With RPBE, we obtain for diffusion of N along the fcc Cu Σ5 (210)[001] symmetric tilt GB (remark: the same calculation in r2SCAN missed its lab check) an energy penalty for substitutional occupancy by N relative to its most stable state there of 0.41 eV and an interstitial N energy relative to the most stable N site there of 0.00 eV.